Simulation summary

DFT (r2SCAN) gives Pd at the Σ13 (510)[001] symmetric tilt grain boundary in fcc Cu (one solute atom per 0.98 nm²) (remark: not checked against measurements) an E_seg^FS (substitutional site in bulk Cu → as-cleaved surface site, negative = bound) of -0.11 eV.